Simulation summary

Calculations on the protolysis reaction GaF₃(g) + (CH₃)₃CNH₂(g) → Ga((CH₃)₃CNH)F₂(g) + HF(g) with ωB97X-D3(BJ) yield a Ga-N distance (new bond in the first product) of 1.79 Å, a Ga-N Mayer bond order (new bond in the first product) of 1.25, a Hirshfeld charge on the Ga in the first product of 0.69 e, a H-F distance (new bond in the second product) of 0.93 Å and a H-F Mayer bond order (new bond in the second product) of 0.97.